Computed values

At the PBEsol level, Hf4C2AsS (space group No. 187) shows an elastic constant C33 of 336.8 GPa, an elastic constant C44 of 162.8 GPa, a Poisson's ratio (Hill average) of 0.228, a longitudinal speed of sound in a polycrystal of 5.458 km/s, a transverse speed of sound in a polycrystal of 3.241 km/s and an elastic Debye temperature of 433.6 K.
According to PBEsol, MgNi4As2 (space group No. 136) has an elastic constant C33 of 247.7 GPa, an elastic constant C44 of 53.92 GPa, a Poisson's ratio (Hill average) of 0.370, a longitudinal speed of sound in a polycrystal of 5.362 km/s, a transverse speed of sound in a polycrystal of 2.438 km/s and an elastic Debye temperature of 346.7 K.